DFT results

DFT (r2SCAN) predicts that the (102) surface of Sc2Os in Pnma has an electron work function of 3.2 eV.
DFT (LDA) gives the (061) surface of ScGe2 in Cmcm an electron work function of 4.2 eV.
r2SCAN+rVV10 predicts that the (110) RhPdIn₂ surface in Fm3̄m, #225 has an electron work function of 4.7 eV.
vdW-DF-cx predicts that the (0001) surface of TaN2H2 in R-3m has an electron work function of 2.3 eV.
DFT (r2SCAN) predicts that the (301) AgCu₃O₄ surface in Pmmm, #47 has an electron work function of 5.0 eV.
DFT (r2SCAN) predicts that the (100) PaCoSi surface in Pnma, #62 (NSP calculation) has an electron work function of 4.4 eV.
DFT (r2SCAN) gives the (21-31) surface of Sc2MnAl3 in R-3m an electron work function of 3.7 eV.
r2SCAN+rVV10 gives the (101̄0) In₂Se surface in P3̄m1, #164 an electron work function of 3.8 eV.
DFT (r2SCAN) predicts that the (011̄8) Zr₉C₆As₄ surface in R3̄m, #166 has an electron work function of 3.7 eV.
DFT (r2SCAN) gives the (0001) Sc₂ZrInP₂S₂ surface in R3̄m, #166 an electron work function of 3.9 eV.
DFT (r2SCAN) gives the (011) TaSiAs surface in Pnma, #62 an electron work function of 4.8 eV.
r2SCAN+rVV10 predicts that the (0001) InHf₂ZrS₆ surface in R3̄, #148 has an electron work function of 4.1 eV.
DFT (r2SCAN) gives the (210) BiAuTe surface in P2₁3, #198 an electron work function of 4.5 eV.
DFT-PBEsol predicts that the (023) Ti₃BN surface in Cmcm, #63 has an electron work function of 4.4 eV.
DFT (r2SCAN) gives the (103) surface of ScZr2Ge3 in Cmcm an electron work function of 4.1 eV.
DFT (r2SCAN) gives the (101) Fe₃Se₄ surface in C2/m, #12 an electron work function of 5.2 eV.
DFT-PBEsol gives a (213̄1) slab of breithauptite (NiSb) (NSP calculation) an electron work function of 4.6 eV.
r2SCAN+rVV10 predicts that the (001) Ba₂InN surface in Cmcm, #63 has an electron work function of 2.4 eV.
DFT (r2SCAN) gives the (101) RaPdSi surface in Pnma, #62 an electron work function of 2.0 eV.
DFT (r2SCAN) predicts that the (310) Zr₂TiSi₂ surface in P4/mbm, #127 has an electron work function of 3.9 eV.
DFT (r2SCAN) gives the (112̄0) D019 Fe₃Sn surface in P6₃/mmc, #194 an electron work function of 4.2 eV.
DFT (r2SCAN) gives the (101) Hf₆MnOs₅ surface in Immm, #71 (NSP calculation) an electron work function of 4.0 eV.
DFT-PBEsol predicts that the (001) TbMoSi surface in Pmmn, #59 has an electron work function of 2.7 eV.
DFT (r2SCAN) predicts that the (021) Pt₃InSn₅ surface in C2/m, #12 has an electron work function of 4.4 eV.